DFT results

Calculations on La on Sr's site in SrGa2Ge2O8 [P21/c] with r2SCAN with HSE06 band edges (remark: further charges may be stable) yield a unpaired electrons (charge +1) of 0.00 and a unpaired electrons (charge 0) of 1.
Calculations on V_Rb in Rb2Mg5As4 [Cmcm] with HSE06 (remark: further charges may be stable) yield a transition level above valence band (0/-1) of 0.06 eV and a transition level below conduction band (0/-1) of 2.04 eV.
Calculations on a configurationally random alloy of Zn0.833Ni2.167V2O8 [Cmce] with r2SCAN+U yield a mixing energy of 0.4 meV/atom, an interaction parameter of 0.008 eV per shared site, a density of 4.87 g/cm³ and a volume above Vegard's law of 0.0 %.
With r2SCAN+rVV10 with HSE06 band edges, we obtain for I_i in ScI3 [R-3] a transition level above valence band (0/-1) of 1.67 eV and a transition level below conduction band (0/-1) of 1.38 eV.
With r2SCAN+rVV10 with HSE06 band edges, we obtain for H_i in TeO2 [C2/c] (growth conditions giving the lowest defect formation energy) a formation energy with Fermi level at valence band top (charge +1) of -1.05 eV, a formation energy with Fermi level at valence band top (charge 0) of 1.58 eV and a formation energy with Fermi level at valence band top (charge -1) of 4.55 eV.
With r2SCAN+rVV10 with HSE06 band edges, we obtain for F_Se in RbBSe3 [P21/c] (atomic position 4e: 0.04, 0.69, 0.86) a zero phonon line (electron capture at charge 0) of 1.58 eV, a relaxation energy (electron capture at charge 0) of 0.79 eV, a mean phonon energy (electron capture at charge 0) of 31 meV, a lower bound on the Huang Rhys factor (electron capture at charge 0) of 25.3, a classical barrier to nonradiative capture (electron capture at charge 0) of 0.19 eV and an emission peak if radiative (electron capture at charge 0) of 0.78 eV.
With r²SCAN, we obtain for the (110) face of LiSr4Si4N8F [P4nc] (terminated by half a plane of N, with Si beneath) an outer atoms move out from slab middle (N) of -0.39 Å.
With r2SCAN with HSE06 band edges, we obtain for O vacancy in monoclinic WO3 [P21/c] (site 4e at 0.22 0.04 0.51) (remark: further charges may be stable) a transition level below conduction band (+2/+1) of 0.02 eV, a transition level above valence band (+1/0) of 2.90 eV and a transition level below conduction band (+1/0) of 0.00 eV.
Calculations on SrSiN2 [P21/c] with r²SCAN yield a formation energy of -1.39 eV/atom.
Calculations on the (130) surface of LaIr4B4 [P42/n] (ending in B over B and Ir) with r²SCAN yield a tensile surface stress averaged over directions of 1.3 N/m.
With r²SCAN, we obtain for the (001) surface of La5Zn2Sn [I4/mcm] (ending in Sn over 2 La and, on the other side, ending in 2 La over LaZn2) a mean surface energy of 0.89 J/m² and a mean tensile surface stress averaged over directions of 0.7 N/m.
Calculations on Er on Ca's site in Ca2ThSi8O20 [I422] (in the growth that favours it most) with r2SCAN with HSE06 band edges yield a formation energy with Fermi level at valence band top (charge +1) of -3.95 eV, a formation energy with Fermi level at valence band top (charge 0) of 2.00 eV and a formation energy with Fermi level at valence band top (charge -1) of 8.64 eV.